Calculated properties

Ca2Mg3Y [P4/mmm, #123], In substitutional on Mg (In_Mg) (14-fold site), substituted fraction x = 1/12; GAM; N(E) within ~0.4 eV of E_F: 0.856 states/eV per atom
Nb5Rh [P2/m, #10]; HISS+SOC; N(E) within ~0.4 eV of E_F: 0.628 states/eV per atom
Hf3Ta4C7 [C2/m, #12], neutral Ta monovacancy (V_Ta) (site 2 of 2), supercell size: 42 atoms; GGA-PBEsol; N(E) within ~0.4 eV of E_F: 0.218 states/eV per atom
In3Te4 [R-3m, #166], Cd substitutional on In (Cd_In) (site 1 of 2), substituted fraction x = 1/12; HSE06+D3(BJ) (remark: doubtful); N(E) within ~0.4 eV of E_F: 0.176 states/eV per atom
Ca2Ag3Ga4Al [P-4m2, #115]; LDA; N(E) within ~0.4 eV of E_F: 0.416 states/eV per atom
Ti3C2Si MAX phase; r2SCAN+D3(BJ); N(E) within ~0.4 eV of E_F: 0.292 states/eV per atom
LuFe4Al8 [I4/mmm, #139], neutral interstitial C (C_i), supercell size: 26 atoms; GGA-PBEsol; N(E) within ~0.4 eV of E_F: 0.555 states/eV per atom; degree of spin polarisation around E_F: -20.19 %; M_tot per cell: 8.286 μ_B; maximum atom-resolved spin moment: 1.313 μ_B
Pt2PdCu3 [P4/mmm, #123], neutral Cu monovacancy (V_Cu) (next to 4 Cu, 4 Pd and 4 Pt), supercell size: 54 atoms; HSE; N(E) within ~0.4 eV of E_F: 0.482 states/eV per atom